First-principles data

Formula, Space group, Method, Remark, ΔE_f [eV atom⁻¹], experiment
orthorhombic TiSe (titanium(II) selenide), Pnma, optB86b-vdW, doubtful: it includes the strain energy of another functional's geometry, -1.18, "TiSe (phase not stated): formation enthalpy -222 kJ/mol (298.15 K, provisional value, uncertainty 42 kJ/mol, phase homogeneity range uncertain, calorimetry)"